Calculated properties

Ga₂O₃ with an amorphous structure, reaction Ga-O + H2 → Ga-H + H-O of one molecule with one Ga-O bond, initial state with the molecule next to one 1.79 Å bond chosen for a low-lying TS, where the attacked Ga has 4 O neighbors and the leaving O has 2 Ga, at 103° to that bond
functional: r²SCAN+rVV10
remark: a learned potential made the glass; other bonds change too
distance between the attacked Ga and the leaving O: 2.07 angstrom
distance between the attacked Ga and the attacking H of the molecule: 2.81 angstrom
H–H separation between the attacking and transferring atoms of the molecule: 0.75 angstrom
distance of the transferred hydrogen atom from the leaving oxygen atom: 2.79 angstrom